DFT results

BEEF-vdW predicts that MnIr2Sn4 [R-3m] (remark: not the ground state) has a magnetic moment of 0.5 Bohr magnetons per atom.
DFT (PBEsol) gives Ti2Ag3 [I4/mmm] (at 5 GPa) a magnetic moment of 0.2 Bohr magnetons per atom.
r2SCAN meta-GGA gives Zr3IrCo2 [P-3m1] (remark: not the ground state; doubtful) a magnetic moment of 0.5 Bohr magnetons per atom.
r2SCAN meta-GGA gives Co2MgO3 [Cmmm] a magnetic moment of 0.8 Bohr magnetons per atom.
HSE06 hybrid DFT gives NiCuO2 [C2/m] (↑↑↓ spin order) a magnetic moment of 0.1 Bohr magnetons per atom.
HSE06 hybrid DFT predicts that CoCuAuNi2 [P4mm] (+0.8% biaxial strain in the (001) plane) has a magnetic moment of 0.8 Bohr magnetons per atom.
PBEsol+SOC gives Sn2Co4CuMn [P4/mmm] (under biaxial strain of +1.5% in the (001) plane) a magnetic moment of 0.7 Bohr magnetons per atom.
vdW-DF-cx predicts that CoIrLu2 [P4/mmm] (pressure: 2.5 GPa) has a magnetic moment of 0.1 Bohr magnetons per atom.
r2SCAN meta-GGA gives AcRuCoO6 [P312] (-3% biaxial strain in the (10-10) plane, other dimensions held) a magnetic moment of 0.2 Bohr magnetons per atom.
r2SCAN meta-GGA predicts that Pt3V [P63/mmc] (remark: doubtful: two programs disagree under PBEsol) has a magnetic moment of 0.3 Bohr magnetons per atom. When Pt3V (Cu3Au type, Pm-3m) is measured, the saturation moment per atom is 0.0253 μB (atomically ordered).
MS-B86bl gives Ir2Pd3PtFe2 [Pmmm] (at the lattice parameters of Fe2PtPd3Ni2) a magnetic moment of 1.0 Bohr magnetons per atom.
HSE06 hybrid DFT gives CrCu2SiSe4 [Pmn21] a magnetic moment of 0.5 Bohr magnetons per atom.